Computed values

Formula & Space group & Case & Functional & Result \\
\hline
monoclinic PdSeO4 & C2/c & T = 300 K & r²SCAN & ω at 50% κph accumulation 47 1/cm; ω at 90% κph accumulation 196 1/cm \\
tetragonal Ca2Ga2SiO8H2 & I-42m & - & r²SCAN & max. longitudinal piezo coefficient e 0.20 C/m2; maximum longitudinal piezoelectric strain constant 2.1 pC/N; max. shear d coefficient 4.4 pC/N; magnitude of the piezoelectric charge constant under hydrostatic pressure 0.0 pC/N; maximum longitudinal piezoelectric voltage coefficient 31.5 mV m/N; largest squared electromechanical coupling coefficient for thickness vibration 0.4 % \\
tetragonal GaAgGeSe4 & I-4 & T = 600 K & r2SCAN+rVV10 & lattice thermal conductivity along the a axis 0.95 W/m-K; κL along b 0.95 W/m-K; κL,c 1.0 W/m-K \\
rhombohedral BeZnS2 & R3m & - & r²SCAN & square root of the per-axis mean-square displacement (MSD) of Zn at 0 K 0.045 Å; square root of the per-axis mean-square displacement (MSD) of Be at 0 K 0.070 Å; square root of the per-axis mean-square displacement (MSD) of S at 0 K 0.048 Å \\